Computed values

formula & symmetry & system & method & remark & result \\
\hline
In$_{4}$Sb$_{3}$Bi & P$\bar{4}$3m, cubic & biaxially strained by +1.5% in the (001) plane & BEEF-vdW & - & wavenumber of the lowest-lying optical phonon at the Brillouin zone centre (negative if imaginary) 28.66 cm-1 \\
YAu$_{3}$Ge & P4mm, tetragonal & - & PET-MAD-S 1.6 (machine-learned potential) & without LO-TO splitting & ω$_{max}$(Γ) 246 cm-1 \\